First-principles data

Within r2SCAN meta-GGA, a neutral O vacancy (V_O) in TiGe2O6 (No. 136) (remark: unsure) is found to have a change in total cell magnetization due to one vacancy of 0.00 μ_B.
AlFeLi2O4(221) surface (No. 20) was studied in r2SCAN+U (remark: may be polar), where its E_surf equals 1.41 J m⁻².
Within HSE06 hybrid DFT, Mg3P2O8 (No. 14) is found to have a calculated minimum direct band gap of 6.61 eV.
Within r2SCAN meta-GGA, Ni4CoZr (No. 216) is found to have a theoretical density of 8.61 g cm⁻³, an energy above the convex hull of competing phases of 29 meV atom⁻¹, an E_coh of 5.12 eV/atom and a DOS at the Fermi level of 0.62 per eV per atom.
Within r2SCAN meta-GGA, RhRuGe3 (No. 116) is found to have an E_form of -0.28 eV/atom.
Within r2SCAN+U+rVV10, Ba11Ti8O28 (No. 47) is found to have a net spin moment of 0.00 μB/atom.
Within HSE06+D3, Cu2BeSnTe4 (I-4) is found to have a calculated minimum direct band gap of 1.20 eV, a calculated band gap including spin-orbit coupling of 0.67 eV, a theoretical density of 6.17 g cm⁻³ and an energy above the convex hull of competing phases of -1 meV atom⁻¹.
Within r2SCAN meta-GGA, MgSrGe (No. 129) (elements: metals) is found to have a lowest E_f (antisite pair) of 2.39 eV.